DFT results

r2SCAN+U predicts that V4BaO9 [P2/c, #13] has a ratio of bulk modulus to shear modulus of 1.70, a longitudinal acoustic velocity of 5.77 km/s, a transverse elastic wave velocity vt of 3.31 km/s, an average acoustic velocity of 3.68 km/s, a Debye temperature θD of 478 K and a κL,min of 1.3 W/m-K.